DFT results

Within LDA+SOC, a two-dimensional crystal of Ge4 S3 Se1 (remark: doubtful: it includes the strain energy of another functional's geometry) is found to have a mixing energy relative to isostructural GeSe and GeS sheets of 5.895 meV atom⁻¹.